When the reaction O(surface) + 2 HCl(g) → 2 Cl(surface) + H2O(g) on formerly bare RuO₂(110) after exchanging 7.7 O per nm² for Cl at 2 Cl per O (1.18 nm² cell) is calculated with rev-vdW-DF2//r²SCAN+rVV10 (remark: not checked against measurements; a rebuilt layer, which a real surface needn't reach; its electronic state is in doubt), the mean reaction energy between zero coverage and this coverage is -1.08 eV and the avg. reaction energy, initial coverage 3.4 nm⁻², final coverage as stated is -0.25 eV.
When the reaction O(surface) + F2(g) → 2 F(surface) + 1/2 O2(g) on fluorinated MgO(111), with 13.1 bridging F per nm², after replacing 1.1 O per nm² by 2 F each (0.92 nm² cell) is calculated with r²SCAN+rVV10 (remark: not checked against measurements; a rebuilt layer, which a real surface needn't reach), the mean reaction energy between zero coverage and this coverage is -3.25 eV.
When the reaction OH(surface) + 1/2 Cl2(g) → Cl(surface) + 1/2 O2(g) + 1/2 H2(g) on Si0.5Ge0.5(100), with OH on each dimer's Si and H on its Ge, on alternate sides of the row, after replacing 1.6 OH per nm² by Cl (1.23 nm² cell) is calculated with RPBE//r²SCAN+rVV10 (remark: r2SCAN+rVV10 missed its lab check on metals; one random arrangement of the alloy), the mean reaction energy between zero coverage and this coverage is 1.22 eV.
We ran RPBE//r²SCAN+rVV10 on the reaction OH(surface) + HCl(g) → Cl(surface) + H2O(g) on hydroxylated anatase TiO₂(001), with 4.7 terminal OH per nm², after replacing 3.1 OH per nm² by Cl (1.28 nm² cell) (remark: not checked against measurements) and found that its mean reaction energy between zero coverage and this coverage is 0.00 eV and its avg. reaction energy, initial coverage 1.6 nm⁻², final coverage as stated is 0.08 eV.
We ran rev-vdW-DF2//r²SCAN+rVV10 on the reaction 1/2 F2(g) → F(surface) on Mo(110) slab, initially bare, with F surface coverage of 4.8 atoms per square nanometre (0.84 nm² cell) (remark: r2SCAN+rVV10 missed its lab check) and found that its mean reaction energy between zero coverage and this coverage is -4.07 eV and its avg. reaction energy, initial coverage 3.6 nm⁻², final coverage as stated is -4.03 eV.
We ran RPBE//r²SCAN+rVV10 on the reaction F(g) → F(surface) on initially clean Ge(100)-p(2×2) with buckled dimers after adsorption of 6.3 F atoms per nm² (1.28 nm² cell) (remark: r2SCAN+rVV10 missed its lab check on metals) and found that its mean reaction energy between zero coverage and this coverage is -4.26 eV.
When the reaction N(surface) + 3/2 F2(g) → 3 F(surface) + 1/2 N2(g) on AlN(10-10), with one F on each top Al and one H on each top N, after replacing 6.5 N per nm² by 3 F each (0.93 nm² cell) is calculated with RPBE//r²SCAN+rVV10 (remark: not checked against measurements; a rebuilt layer, which a real surface needn't reach), the mean reaction energy between zero coverage and this coverage is -9.92 eV.
We ran r²SCAN+rVV10 on the reaction Cl(surface) + HF(g) → F(surface) + HCl(g) on Si(111) with top-site Cl termination (one Cl per top Si atom) and 7.8 F per nm² substituted for Cl (1.15 nm² cell) (remark: this method missed its lab check on metals) and found that its mean reaction energy between zero coverage and this coverage is -0.16 eV and its avg. reaction energy, initial coverage 5.2 nm⁻², final coverage as stated is -0.15 eV.
When the reaction HCl(g) → HCl(surface, split or whole) on rearranged form of amorphous SiO2 with OH, after adsorbing 5.5 HCl per nm² (1.45 nm² cell) is calculated with r²SCAN+rVV10 (remark: not checked against measurements; a rebuilt layer, which a real surface needn't reach; one patch of a glass that a learned potential made), the mean reaction energy between zero coverage and this coverage is -0.46 eV and the avg. reaction energy, initial coverage 4.1 nm⁻², final coverage as stated is -0.30 eV.
We ran r²SCAN+rVV10 on the reaction H2O(g) → O(surface) + H2(g) on 4H-SiC(0001), with one H on each top Si atom, after adsorbing 6.1 O per nm² (0.98 nm² cell) (remark: this method missed its lab check on metals; a rebuilt layer, which a real surface needn't reach; on the hexagonally stacked one of this polytype's two terraces; this coverage is unstable against its neighbours, or a lower structure was missed) and found that its mean reaction energy between zero coverage and this coverage is -1.38 eV.
We ran rev-vdW-DF2//r²SCAN+rVV10 on the reaction H2S(g) → S(surface) + H2(g) on Cu(110) slab, initially bare, with S surface coverage of 16.7 atoms per square nanometre (0.72 nm² cell) (remark: r2SCAN+rVV10 missed its lab check; a rebuilt layer, which a real surface needn't reach) and found that its mean reaction energy between zero coverage and this coverage is -0.80 eV.
When the reaction 1/2 F2(g) → F(surface) on initially bare CoSi2(111), ending in a Si-Co-Si trilayer, after adsorbing 24.6 F per nm² (1.10 nm² cell) is calculated with r²SCAN+rVV10 (remark: not checked against measurements; a rebuilt layer, which a real surface needn't reach), the mean reaction energy between zero coverage and this coverage is -4.08 eV and the avg. reaction energy, initial coverage 16.4 nm⁻², final coverage as stated is -3.87 eV.